Compound  Space group  System  Method  Remark  Result
Pb3 Zr5  No. 193  neutral point defect Pb_Zr (5-fold site), Pb-rich environment, 32 atoms per supercell  r²SCAN  -  formation energy E_f 1.4 eV
Mo1 O6 Ra2 Y1  No. 225  (110) facet, 8.9 Å slab  r2SCAN+rVV10  -  vacuum work function 2.9 eV
Au1 Rh3 Y4  No. 123  -  r²SCAN  -  density of states N(E) averaged over approximately EF ± 0.4 eV 0.527 states/eV per atom
S8 Si1 Zr3  No. 164  -  r2SCAN+D3(BJ)  -  mean atomic volume 22 Å^3/atom
Ca2 Ge3 In1 Ir4  No. 21  point defect As_Ge (5-fold site), 1 out of 9  GGA-PBEsol  -  density of states N(E) averaged over approximately EF ± 0.4 eV 0.395 states/eV per atom
Pt5PdGe2Si  Cm  neutral Pt vacancy (site 2 of 3), 27-atom cell, from the pure elements  optB86b-vdW  doubtful: it includes the strain energy of another functional's geometry  formation energy E_f 0.8 eV
Ba1 Zn1  -  (110) thin film, thickness ≈ 11 Å  optB88-vdW  -  density of states N(E) averaged over approximately EF ± 0.2 eV 0.738 states/eV per atom
O12 Re1 Sc6  No. 148  (11-20) facet, 9.2 Å slab  HSE06  -  E_surf 1.2 J m⁻²
C1 Hf1 Nb1 Sn1  No. 186  (11-20) facet, 8.1 Å slab  mBEEF  -  density of states N(E) averaged over approximately EF ± 0.2 eV 0.477 states/eV per atom
Fe2CoNi2  R-3m  (0001) surface, 10.1 Å film  MEAM (force field)  -  E_surf 1.6 J m⁻²
Al1 C1 O1 Y1  No. 166  (11-20) facet, 3.4 Å slab  HSE06  -  avg. NN distance rNN 1.919 Å; geometric slab thickness excluding atomic radii 1.760 Å; min. internuclear distance 1.765 Å
L12 AuCu3  No. 221  point defect Ge_Au, 1 out of 8  optB88-vdW  -  density of states N(E) averaged over approximately EF ± 0.4 eV 0.296 states/eV per atom